Calculated properties

* tungsten silicide (WSi2) (space group I4/mmm, No. 139), free-standing (110) slab, 0.68 nm thick,, 3 layers of atoms, upper face decorated with ordered oxygen adatoms at an areal density of 5.6 nm⁻²: DFT-r2SCAN density of states at the Fermi energy per conductor atom 0.671 states/(eV atom)
* ZrN (space group Fm-3m), randomly placed N vacancies, 5.8 per 100 lattice sites, or 12% of the N sites: r2SCAN on PBEsol geometries density of states at the Fermi level 0.34 states/(eV atom)
* Al-Ta compound Al3Ta (space group I4/mmm, No. 139), random substitution of aluminum by tantalum, DO22 structure, 6.2 defects/100 lattice sites = 8% of Al positions: DFT-PBEsol density of states at the Fermi level 0.32 states/(eV atom)
* tungsten carbide (WC) (space group P-6m2, No. 187), random substitution of carbon by nitrogen, C-site fraction 6%, overall site fraction 2.9/100: LDA on PBEsol geometries density of states at the Fermi level 0.11 states/(eV atom)
* Rh (space group Fm-3m, No. 225), C atoms randomly occupying interstitial sites, 5.8 defects per 100 lattice sites: LDA on PBEsol geometries density of states at the Fermi level 1.3 states/(eV atom)
* Mo (space group Im-3m, No. 229), random substitution of molybdenum by phosphorus, 3.0 defects per 100 lattice sites: LDA on PBEsol geometries density of states at the Fermi level 0.59 states/(eV atom)
* Ni-Al compound NiAl (space group Pm-3m, No. 221), free-standing (111) slab, 1.07 nm thick,, 13-atomic-layer slab, Al termination on both surfaces, ordered Cl overlayer adsorbed on the upper one at a coverage of 7.1 atoms/nm²: DFT-r2SCAN density of states at the Fermi energy per conductor atom 0.415 states/(eV atom)
* Ru-Al compound RuAl (space group Pm-3m, No. 221), free-standing (111) slab, 0.43 nm thick,, 5 atomic layers, symmetric Al termination: PBEsol + non-self-consistent spin-orbit coupling on rescaled r2SCAN geometries (remark: functionals differ widely on its moments) density of states at the Fermi level 0.810 states/(eV atom)
* Os (space group P6_3/mmc, No. 194), unsupported Ø 0.63 nm nanowire with [2-1-10] axial orientation, made, 6-atom repeat unit: RPBE on rescaled r2SCAN geometries density of states at the Fermi level 1.31 states/(eV atom)
* Al-W compound Al5W (space group P6_322, No. 182), site-exchange disorder, long-range atomic order 0.74, ordered limit 1, random limit 0: DFT-PBEsol density of states at the Fermi level 0.34 states/(eV atom), per-atom energy increase over the pristine crystal 0.082 eV atom⁻¹
* structurally amorphous Ru65O35, from a melt-quench simulation: r2SCAN on PBEsol geometries (remark: not fully relaxed; a learned potential made the glass) N(E_F) 0.73 states/(eV atom)
* Ir-Al compound IrAl (space group Pm-3m, No. 221), free-standing (110) slab, 2.33 nm thick,, 11-layer slab: PBEsol + non-self-consistent spin-orbit coupling on rescaled r2SCAN geometries density of states at the Fermi level 0.229 states/(eV atom)